DFT results

compound & case & method & length of the H–B bond at the defect center in a supercell of 64 lattice sites with single-k-point sampling [angstrom] \\
\hline
cubic boron arsenide & defect pair of a missing arsenic atom and interstitial hydrogen, charge +1, C3v symmetry & RPBE at r2SCAN's lattice & 1.209 \\